## Sn-for-Ga substitution with extra F near the interface of a-SiO2 capping a-InGaZnO4 (model 2), 3.9 Å into the amorphous InGaZnO4 from interface 1
HISS results
remark: one site in one model; shallow levels aren't counted
stable defect charge from VBM to CBM of amorphous InGaZnO4: 0.00 e

## O vacancy in the vicinity of the a-InGaZnO4/a-HfO2 interface, 0.1 Å into the amorphous InGaZnO4 from interface 2, at a site bonded to 2 Hf + 1 In + 1 Zn
TASK results
remark: one site in one model; shallow levels aren't counted; a nearby site is lower; a lower state of another sort isn't counted; a lower structure may be missing
stable defect charge from VBM to CBM of amorphous InGaZnO4: 2 e